Simulation summary

formula	space group	system	functional	remark	result
amorphous InGaZnO4 (cooled at 270 K/ps)	-	Ga atom (bonded to 4 O; 2.50 Å from the defect) at interstitial H (charge -1; as H on metal; nearest metals Ga at 1.7 Å, Ga at 1.8 Å, Ga at 2.5 Å, In at 2.8 Å and Ga at 3.2 Å)	LAK on r2SCAN geometries	such values missed their lab check; a learned potential made the glass; usually not the lowest form at this charge; includes a lasting rearrangement of the glass	⁷¹Ga NMR quadrupolar coupling parameter C_Q 19.1 MHz
CHOH* → CH* + OH* step on the Si-terminated PtSi(011) surface, indexed with b < a < c	-	-	rev-vdW-DF2	-	C–O distance in the transition state, breaking bond 1.91 angstrom; magnitude of the imaginary frequency at the transition state in the rigid-slab approximation 385 1/cm; total net Bader charge of the adsorbed species in the TS geometry -1.20 e; ZPE difference between transition state and initial state -0.06 eV
reaction Rh(acac)(cod)(g) + 3/4 CH3CH2OH(g) → Rh(s) + 7/4 CH2CO(g) + 5 C2H4(g) + CO(g)	-	acac: acetylacetonate, cod: 1,5-cyclooctadiene	CCSD(T) with measured sublimation enthalpies	-	enthalpy of reaction at 298 K 5.36 eV
Ta	Im-3m, no. 229	O bound to a monovacancy, equilibrium vacancies, 1 bar O2, compound formation excluded	PBEsol on rescaled r2SCAN geometries	not checked against measurements; beyond the dilute limit, so only a formal value	log₁₀ solubility of O (O/host atomic ratio) at 100 °C 17.9; log₁₀ solubility of O (O/host atomic ratio) at 400 °C 8.2; log₁₀ solubility of O (O/host atomic ratio) at 800 °C 3.8
gas-phase dissociation GaF3(NHMe2)⁺ (in loosely held pieces) → GaF2(NHMe2) + F⁺	-	-	ωB97M-V//ωB97X-D3(BJ)	not checked against measurements	0 K dissociation energy 13.52 eV
uncovered (111) face of iridium	-	F atom (bonded to Ir of the surface; one of 3 alike) of reacted SF6 (split into F3S (on Ir) and 3 × F (on Ir)), adsorbed at a surface density of 0.98 × 10¹⁴ per cm²	RPBE ΔSCF on r2SCAN+rVV10 geometries	not checked against measurements; other products may be lower	ΔEB(F 1s) relative to S-bonded F in SF6 gas with the surface's pre-adsorption work function added -7.20 eV
the reaction Al(CH3CH(CH2)CH3)3Cl* + Ti(N(CH3)2)2Cl* → Ti(CH3CH(CH2)CH3)(N(CH3)2)2Cl* + Al(CH3CH(CH2)CH3)2Cl* on Al-terminated γ-TiAl(110)	-	-	harmonic transition-state theory on RPBE//rev-vdW-DF2	may include the slab's own magnetism	log₁₀(k_−1/s⁻¹), reverse step, per site with θ = 1 for each reacting adsorbate, T = 300 °C 0.9
gas-phase ion-pair dissociation e⁻ + CI2 → CI⁺ + I⁻ + e⁻	-	-	PBE0-D3(BJ)//ωB97X-D3(BJ)	not checked against measurements	reaction threshold energy from thermochemistry at 0 K 7.91 eV
vacuum-separated ZrO2 (011) slab containing 3 cation planes and constructed from the non-centrosymmetric orthorhombic structure (space group Pca2_1)	-	polar axis [001], no adsorbates, faces labeled by the initial (as-cut) polarization direction	r2SCAN+rVV10	this method missed its lab check; the film left that phase as it relaxed, and what it became depends on the search	interlayer relaxation between cation layers 1 and 2 relative to the bulk (numbered from the positive polar surface) -1.3 %; interlayer relaxation between cation layers 2 and 3 relative to the bulk (numbered from the positive polar surface) -11.7 %
gas-phase reaction SiMe3(NC4H8) + NH3 → SiMe3(NH2) + pyrrolidine	-	NC4H8: pyrrolidino	transition-state theory on CCSD(T)//PBE0-D3(BJ)	not checked against measurements; the barrier from the reactants' complex may be much higher	log10 k_eff (s⁻¹) per molecule at 100 Pa co-reactant pressure and 200 °C -13.3; log10 k_eff (s⁻¹) per molecule at 100 Pa co-reactant pressure and 300 °C -10.6; log10 k_eff (s⁻¹) per molecule at 100 Pa co-reactant pressure and 400 °C -8.7
an isolated pair of neutral C and O atoms	-	lowest electronic state found, relative to the separate atoms	scalar-relativistic PBE0	not checked against measurements	V(r = 0.6 Å) 62.92 eV; V(r = 0.7 Å) 23.96 eV; V(r = 0.8 Å) 4.037 eV; V(r = 0.9 Å) -5.637 eV; V(r = 1 Å) -9.805 eV
perovskite compound SrTiO3	-	(111) film clamped to the lattice of CaRuO3, space group P-1, pseudocubic axes a ≤ b ≤ c, single domain at 0 K and fixed strain	r2SCAN+rVV10 with PBEsol's Born charges and ε∞	this method missed its lab check; functionals disagree over twofold along one direction; omits the quantum motion that keeps real SrTiO3 non-polar	⟨εs⟩ 281; out-of-plane static dielectric constant 437; εa(0) 290; b-axis static dielectric constant 283; static permittivity parallel to the c axis 271